First-principles data

GFN1-xTB (tight binding) predicts that Ge₇C in C2/m (+2.25% biaxial strain in the (001) plane) has a mean atomic volume of 21.8 Å³ per atom.